Simulation summary

compound	symmetry	system	functional	result
Hf1 N4 V1 Zr2	#8	+1.5% uniaxial strain along [100], other dimensions held	HISS	largest local spin magnetic moment μ_spin 2.067 μB
Rh8Fe	I4/mmm	-	r2SCAN-L	magnetization M 0.20 μB per atom